clean AlN(10-10), Si atom (in C4H13N2Si; bonded to H and 2 N, and to N of the surface) of reacted SiH(NMe2)3 (split into C4H13N2Si (on Al and N) and C2H6N (on Al)), at a coverage of 1.08/nm²
functional: HSE06 ΔSCF on r2SCAN+rVV10 geometries
remark: not checked against measurements; other products may be lower
core-level Si 2p3/2 binding-energy shift (relative to Si bonded to H and 3 N in gaseous SiH(NMe2)3): 0.23 eV

HCl-adsorbed InP(110) (surface density 6.1 HCl nm⁻², no preadsorbed species), A = 1.47 nm² per surface cell
functional: r2SCAN+rVV10
remark: a rebuilt layer, which a real surface needn't reach; this method missed its lab check on level shifts
ΔV_vac relative to the unmodified surface, referenced to the bulk-like potential in the slab interior: 0.85 eV

180° DW on (010) in o-ZrO2 (Pca21), tetragonal displacement pattern conserved, polar layers translated by 1/2 unit cell, (ε_a, ε_b) = (0%, +3%) perpendicular to P
functional: LDA on r2SCAN+rVV10 geometries
remark: not checked against measurements
DW energy: 244.9 mJ/m²
energy barrier for collective wall migration by one step (O remains in its cation tetrahedron): 46.5 mJ/m²

Ru in place of one Ta atom 1.2 Å below the Si-terminated TaSi2(10-12) surface
functional: rev-vdW-DF2
vertical position of Ru above the clean surface's outermost atoms: -1.44 Å
distance of Ru from the ideal lattice position: 0.24 Å
minimum Ru–Si interatomic distance: 2.43 Å
q_Bader(Ru): -0.69 e
maximum relaxation distance of any host atom: 0.11 Å

C15 ScAl2 (No. 227)
functional: RPBE
remark: not checked against measurements
ρ₀λ product (constant mean free path approximation): 14.1 ×10⁻¹⁶ Ω m²

the gas-phase dissociation SO → S + O
functional: PBE0-D3(BJ)//ωB97X-D3(BJ)
remark: not checked against measurements
0 K bond dissociation energy: 5.41 eV

gas-phase ligand exchange Ir(acac)(CO)2 + SiH3N(CH3)2 → Ir(N(CH3)2)(CO)2 + SiH3OC(CH3)(CHC(CH3)(O)), acac: acetylacetonate
functional: ωB97X-D3(BJ)
molar entropy of the transition structure for elementary step 2 of 2 on the singlet PES relative to the separated reactants (298 K, 1 bar): -195.0 J/(mol K)
ΔZPVE (TS minus isolated reactants, singlet PES, step 2 of 2): 3.9 kJ/mol

bare Si0.5Ge0.5(100), with buckled dimers (p(2×2)), reaction BCl3 → BCl2* + Cl*, 1.22 nm² cell, gas at 10 Pa
functional: transition-state theory on r2SCAN+rVV10
remark: this method missed its lab check on sticking probabilities; no saddle was found; one random arrangement of the alloy
lg(r_f / s⁻¹) per site, reverse reaction excluded, T = 250 °C: 4.3